Computed values

compound	space group	case	functional	remark	result	measured
CsLiF2	Cmcm, #63	-	r2SCAN	-	calculated density 4.24 g/cm3; decomposition energy ΔE_d (compound minus competing phases) 48 meV atom⁻¹; atomization energy per atom 3.98 eV/atom	-
LiRhGe2O6	C2/c	-	r2SCAN	-	mean atomic volume 10.9 Å³/atom	-
ZrPdP	P63/mmc, #194	-	r2SCAN	-	G-modulus 52 GPa; modulus of elasticity in tension 141 GPa	-
LiCrVO3	C2	-	PBE+U	-	magnetic moment per atom 0.00 μ_B/atom	-
BeF2	I-42d, #122	-	HSE06	-	formation energy per atom -3.42 eV/atom	BeF2 (phase not stated): formation enthalpy = -1026.8 kJ/mol (298 K)
BaIn2P2	P63/mmc	-	PBE	-	formation energy per atom -0.61 eV/atom	-
ThTi2O6	C2/m	-	r2SCAN+rVV10	-	formation energy per atom -3.66 eV/atom	formation enthalpy = -3095 kJ/mol (monoclinic (thorutite), 298 K)
MgMnO2	C2/c, #15	-	r2SCAN+U	-	calculated density 4.54 g/cm3; decomposition energy ΔE_d (compound minus competing phases) 23 meV atom⁻¹	-
Na2Ho3F11	P1, #1	-	r2SCAN	4f moments left out	magnetic moment per atom 0.00 μ_B/atom	-
Zr3Ge2Sb4	P4/nmm, #129	no spin	r2SCAN	-	formation energy per atom -0.58 eV/atom	-
RhTl	P63/mmc, #194	no spin	r2SCAN	-	K_0 112 GPa	-
Fe2GaO4	Imma	-	r2SCAN+U	-	maximum atomic magnetic moment μ_max 3.99 μB; magnetization 0.00 T; min(E_non-FM) − E_FM -5 meV per magnetic atom	Fe2GaO4 (spinel, Fd-3m): saturation moment per atom = 0.679 μB (quenched)
FeTiSiO5	C2/c, #15	-	PET-OMat, harmonic (on a structure that the potential relaxed and DFT didn't)	-	lowest Γ-point optical phonon frequency from a machine-learned potential (negative if imaginary) -171 1/cm; ω_max(Γ) (MLIP, no LO-TO splitting) 958 1/cm; lowest cell-doubling zone-boundary phonon frequency (MLIP, imaginary modes shown as negative) -163 1/cm; imaginary soft-mode frequency from an ML potential (most negative value, 0 if none) -171 1/cm; maximum phonon frequency (machine-learning potential) 1007 1/cm	-
Zr2P2TeS	P4mm, #99	no spin	r2SCAN	-	calculated density 5.42 g/cm3; atomization energy per atom 5.10 eV/atom; Fermi-level density of states 0.264 per eV per atom	-
Li2AlB	F-43m, #216	-	r2SCAN	-	formation energy per atom 0.06 eV/atom	-
Li2CuGaP2	I-42d	-	r2SCAN	-	mean atomic volume 14.9 Å³/atom	-